Simulation summary

We ran DFT-r2SCAN on the recoil ejection of NH from the surface of initially bare β-Si3N4(10-10), then modified (added HF: 0.8 per nm²) (kick along the outward normal to the group NH as a whole, which has 2 N-Si bonds to the surface and whose N lies 2.06 Å below the highest atom, 1.32 nm² cell at 0 K) and found that its mean length of its N-Si bonds to the surface (before the kick) is 1.70 Å, its N-H bond length within the group (before the kick) is 1.02 Å, its total Bader charge of the group (before the kick) is -1.51 e, its Bader charge of the kicked N (before the kick) is -2.00 e and its mean Bader charge of the Si bonded to it (before the kick) is 3.08 e.